Computed values

Compound	Case	Functional	Remark	Result
zinc blende Ga0.75Sc0.25N with Al on 50% of the cation sites	stress-free, one quasi-random Al24Sc12Ga12N48 cell	r2SCAN+rVV10	-	lattice constant a 4.521 Å
rutile (001) TiO<sub>2</sub>/HfO<sub>2</sub> SL	1 and 3 cation planes in turn, stress-free, space group Cmmm, the ideal rutile cell's axes a ≤ b	DFT (LDA)	not checked against measurements	a 4.733 Å; lattice parameter b 4.733 Å; cell length c 3.129 Å; cell volume divided by the number of formula units 35.04 Å^3